Cd₂SeSO₈ in Amm2, -1.6% biaxial strain parallel to (001) by GGA-PBE -> mean electron mass 0.41 m_e
Co₂VO₃F₃ in Pmn2₁ by r²SCAN -> largest spin moment on one atom 2.690 μB
platinum palladium nickel silicide PtPd₂NiSi₄ in Pm, +2.25% axial strain in the [010] direction by MACE-MPA-0 (machine-learned potential) -> energy relative to the unstrained cell 1.693 meV/atom, uniaxial stress, positive in tension 1.681 GPa
GeSi2C3 in P63mc, -0.8% biaxial strain in the (11-20) plane by GGA-PBE -> hole mass (harmonic mean over directions) 0.599 m_e, energy relative to the unstrained cell 2.266 meV/atom, mean in-plane stress, positive in tension -4.057 GPa
magnesium zinc tin oxide MgZnSn₂O₆ in R3, -1.5% biaxial strain parallel to (0001) by GGA-PBEsol -> energy relative to the unstrained cell 5.722 meV/atom, mean in-plane stress, positive in tension -5.464 GPa
hafnium vanadium molybdenum silicide HfVMoSi₆ in P2 by PET-MAD-S 1.6 (machine-learned potential) -> shear modulus (Hill average) 130.5 GPa, Young's modulus (Hill average) 308.8 GPa
GeSi₅C₅Sn in Cm, shear strain of +1.2% between the [100] and [010] directions by GGA-PBEsol -> mean distance to the nearest neighbour 1.961 Å, shortest distance from C to its first shell of neighbours 1.881 Å, longest distance from C to its first shell of neighbours 2.215 Å
Rh-Ru-Zn compound RhRuZn₂ in Fm3̄m by MACE-MPA-0 (machine-learned potential) -> shear modulus (Hill average) 71.33 GPa, Young's modulus (Hill average) 184.6 GPa, elastic constant C11 207.1 GPa, elastic constant C12 120.7 GPa, elastic constant C44 99.84 GPa, Poisson's ratio (Hill average) 0.294
Mo₂SSe₂Te in P3m1, P3m1 site ordering, fraction of unlike pairs = 27% by rev-vdW-DF2 -> energy of formation -0.6 eV/atom
niobium vanadium silicide NbV₂Si₆ in C222, under 6 GPa pressure by GGA-PBE -> density of states within about 0.2 eV of the Fermi level 0.473 states/eV per atom
titanium vanadium molybdenum nitride Ti₂VMoN₄ in Cm, +3.6% biaxial strain parallel to (010) by DFT-LDA -> density of states within about 0.2 eV of the Fermi level 0.465 states/eV per atom
strontium manganese cobalt arsenide SrMnCoAs₂ in I4̄m2, +1.6% equibiaxial strain in (001), other strain components zero by MACE-MPA-0 (machine-learned potential) -> energy relative to the unstrained cell 4.536 meV/atom, mean in-plane stress, positive in tension 2.305 GPa
GeSb₂Te₄ (GST124) in I4̄m2, under 1 GPa pressure by r²SCAN -> lattice constant a 6.040 Å, lattice constant c 11.94 Å, density 6.303 g/cm³, mean distance to the nearest neighbour 2.984 Å, shortest distance from Te to its first shell of neighbours 2.935 Å, longest distance from Te to its first shell of neighbours 3.042 Å; vs measured: GeSb2Te4 (stable, layered, R-3m) at ambient pressure: density 6.467 g/cm³ (calculated from lattice parameters)
3R-MoSe2 in R3m, +1% biaxial strain in the (0001) plane by DFT-LDA -> energy relative to the unstrained cell 2.489 meV/atom, mean in-plane stress, positive in tension 2.231 GPa
Sr2TiSnO6 in P4/mmm, on the lattice of Ba2TiSnO6 by PBEsol+U -> mean electron mass 0.31 m_e
Ti-Mo-Ru compound TiMoRu₆ in P6̄m2 by PW91 -> density of states within about 0.2 eV of the Fermi level 1.253 states/eV per atom